Computed values

| Crystal | Case | Method | Remark | ¹⁷O NMR quadrupolar coupling parameter C_Q [MHz] |
|---|---|---|---|---|
| InGaZnO4 (amorphous) | O atom (bonded to 1 In and 2 Ga at 1.89 to 2.08 Å), defect-free, quenched sample 2 | r2SCAN with semicore states | such values missed their lab check; a learned potential made the glass | 5.18 |